Calculated properties

[DFT (r2SCAN)] lanthanum palladium silicide La4Pd3Si in Pmm2: occupation n_3p per Si atom = 2.9, occupied Si 3p band centre relative to EF = -1.92 eV
[r²SCAN+rVV10] rubidium iron telluride RbFe2Te3 in Cmcm: occupation n_5p per Te atom = 4.7, centroid of the occupied Te 5p PDOS (E_VBM = 0) = -2.38 eV
[DFT (r2SCAN)] intermetallic Na4Pb in I4/m: occupation n_6s per Pb atom = 1.8, occupied Pb 6s band centre relative to EF = -8.13 eV, occupation n_6p per Pb atom = 3.9, occupied Pb 6p band centre relative to EF = -1.16 eV
[r²SCAN+rVV10] Sn3Se4 in R-3m: occupation n_5s per Sn atom = 1.7, occupied Sn 5s band centre relative to EF = -6.53 eV, occupation n_5p per Sn atom = 1.9, occupation n_4p per Se atom = 4.4, occupied Se 4p band centre relative to EF = -3.35 eV
[r²SCAN+rVV10] C12H8N4O9 in P-1: occupation n_2p per N atom = 2.2, centroid of the occupied N 2p PDOS (E_VBM = 0) = -7.39 eV
[DFT (r2SCAN)] gadolinium cobalt phosphide GdCo3P2 in Pmmn: occupation n_3p per P atom = 3.7, occupied P 3p band centre relative to EF = -5.00 eV
[r²SCAN+rVV10] NaAg2Br4 in Imma: occupation n_4d per Ag atom = 9.8, occupied Ag 4d band centre relative to EF = -3.00 eV, occupation n_4p per Br atom = 5.5, occupied Br 4p band centre relative to EF = -2.34 eV
[r²SCAN+rVV10] sodium manganese zirconium telluride Na2MnZr2Te6 in C2/m: occupation n_3d per Mn atom = 5.4, centroid of the occupied Mn 3d PDOS (E_VBM = 0) = -3.26 eV, occupation n_4d per Zr atom = 2.7, occupation n_5s per Te atom = 1.8, centroid of the occupied Te 5s PDOS (E_VBM = 0) = -10.90 eV, occupation n_5p per Te atom = 4.7
[DFT (r2SCAN)] intermetallic Sc6AuAl3 in P21/m: occupation n_3d per Sc atom = 1.9, occupied Sc 3d band centre relative to EF = -1.47 eV, occupation n_5d per Au atom = 9.5, occupied Au 5d band centre relative to EF = -5.24 eV, occupation n_3p per Al atom = 2.6, occupied Al 3p band centre relative to EF = -2.20 eV
[DFT (r2SCAN)] Co3GeSb5 in P2/m: occupation n_5s per Sb atom = 1.7, occupied Sb 5s band centre relative to EF = -9.61 eV, occupation n_5p per Sb atom = 3.3, occupied Sb 5p band centre relative to EF = -3.57 eV
[DFT (r2SCAN)] lithium neptunium hafnium sulfide LiNpHfS4 in Imma: occupation n_6d per Np atom = 1.9, occupation n_5f per Np atom = 4.2, occupied Np 5f band centre relative to EF = -0.77 eV, occupation n_5d per Hf atom = 2.5, occupation n_3p per S atom = 4.7, occupied S 3p band centre relative to EF = -3.71 eV
[DFT (r2SCAN)] lanthanum yttrium palladium silicide LaYPd5Si2 in P4/mmm: occupation n_5d per La atom = 2.2, occupied La 5d band centre relative to EF = -3.17 eV, occupation n_4f per La atom = 0.2, occupied La 4f band centre relative to EF = -2.91 eV, occupation n_4d per Y atom = 1.9, occupied Y 4d band centre relative to EF = -2.83 eV
[DFT (r2SCAN)] Nd3UO6Cl3 in P63/m: occupation n_2p per O atom = 4.7, centroid of the occupied O 2p PDOS (E_VBM = 0) = -2.67 eV, occupation n_3p per Cl atom = 5.4, centroid of the occupied Cl 3p PDOS (E_VBM = 0) = -2.50 eV
[DFT (r2SCAN)] iron gallium germanide Fe14GaGe in Cmmm: occupation n_3d per Fe atom = 6.8, occupied Fe 3d band centre relative to EF = -2.49 eV, occupation n_4s per Ga atom = 1.3, occupied Ga 4s band centre relative to EF = -7.66 eV, occupation n_4p per Ga atom = 2.8, occupied Ga 4p band centre relative to EF = -4.08 eV
[r²SCAN+rVV10] CaBi2Cu2O4Te2 in I4/mmm: occupation n_6s per Bi atom = 1.6, occupied Bi 6s band centre relative to EF = -8.44 eV, occupation n_6p per Bi atom = 1.6, occupied Bi 6p band centre relative to EF = -3.34 eV, occupation n_3d per Cu atom = 9.7, occupied Cu 3d band centre relative to EF = -2.84 eV
[DFT (r2SCAN)] potassium manganese rhodium sulfide K2MnRh2S6 in C2/m: occupation n_3p per K atom = 6.0, centroid of the occupied K 3p PDOS (E_VBM = 0) = -14.08 eV, occupation n_3d per Mn atom = 5.2, centroid of the occupied Mn 3d PDOS (E_VBM = 0) = -3.30 eV, occupation n_4d per Rh atom = 7.8, centroid of the occupied Rh 4d PDOS (E_VBM = 0) = -2.25 eV